{"compound": "amorphous InGaZnO4 of low density (5.24 g/cm³)", "system": "22 O atoms (those within 4 Å of the defect) at an O vacancy holding one H (charge -1; as H on metal; the missing O was bonded to 2 In and 1 Zn; nearest metals In at 1.6 Å, In at 1.8 Å, Zn at 2.2 Å, Zn at 2.6 Å and In at 3.4 Å)", "method": "DFT (r2SCAN)", "remark": "not checked against measurements; a learned potential made the glass; metals trap two of the electrons, and in HSE06 such forms are almost never as stable as charge +1; without the cell's charged background, about 0.2 eV higher per unit of positive charge", "initial-state contribution to the mean oxygen 1s binding-energy shift from the same atoms in the absence of the defect [eV]": 0.03}